formula; functional; remark; d_min(adatom–Mo) at the saddle point of the lowest-energy hopping path [Å]; perpendicular height at the transition state for the most favourable hop, referenced to the clean surface's highest atom [Å]; q_Bader(TS), lowest-barrier hop [e]; absolute Hirshfeld spin moment of the adatom at the saddle point of the easiest hop [μ_B]
isolated Co adatom on Mo(110) with 25% Ir in the top layer; r2SCAN+rVV10; the added element's arrangement is assumed; 2.34; 1.83; -0.12; 1.91